Crystal & Case & Functional & Remark & Final-state (screening) part of the Al 2p3/2 shift (relative to the substrate's own line) [eV] \\
\hline
AlN(0001) slab with a mixed top termination of 75% Al–NH$_2$ and 25% Al–NH$_3$ & Al atom (bonded to 2 C and Cl, and to N of the surface) of intact adsorbed AlMe2Cl, θ = 1.00 nm⁻² & r²SCAN ΔSCF on r²SCAN+rVV10 geometries & its lab check passed, but had no case like this; the slab has an unscreened polarization field & 0.46 \\